DFT results

As vacancy near the Al₂O₃/In-terminated InAs(001) interface, 8.2 Å into the InAs from interface 2, the lower cation-terminated (001) face of InAs against Al2O3, at a site bonded to 4 In by TASK (remark: one site in one model; a metastable level in HSE06; the same calculation in HSE06 missed its lab check) → E(0/-1) − EV, with EV of InAs 0.28 eV